Simulation summary

* fluorite-type SiO2 (space group Fm-3m): non-SCC DFTB (tight binding) E − E(P41212) 1594 meV/atom